Simulation summary

At the r2SCAN molecular dynamics level, one impact of a neutral 50 eV Ar atom on fluorine-terminated silicon (100) in the 2×1 reconstruction (one F at each end of every dimer) (impinging normally, impact parameters 1.28 Å (F, 1.5 Å above the top) and 1.26 Å (Si, at the top), slab 0 K, depth below the host's uppermost atom, negative if above) (remark: one trajectory, not a mean) shows a projectile kinetic energy Ek at time 27.9 fs of 30.78 eV, a projectile kinetic energy Ek at time 33.6 fs of 20.14 eV, a projectile kinetic energy Ek at time 34.9 fs of 17.05 eV, a projectile kinetic energy Ek at time 70.4 fs of 2.52 eV, a projectile kinetic energy Ek at time 159 fs of 1.89 eV and a projectile kinetic energy Ek at time 258 fs of 2.89 eV.